Crystal, Symmetry, System, Theory, Result
matlockite-type gadolinium oxide chloride, -, "S incorporated on the Cl sublattice (S_Cl), 1 in 8", r²SCAN, theoretical widest band gap in the vicinity of the Fermi level 2.912 eV; theoretical ε(lowest unoccupied) − ε(highest occupied) 0.803 eV
ZnSnAsSb, No. 9, -, GGA-PBEsol, ΔHf -0.08 eV/atom